* SiCl2F adsorbed on Si-terminated MnP-type RhSi(011) (axes b < a < c): optB88-vdW//rev-vdW-DF2 (remark: the same calculation in rev-vdW-DF2 missed its lab check; some starts fell apart, so it may be short-lived) formation energy relative to HF(g), SiH4(g), HCl(g) and H2(g) -4.13 eV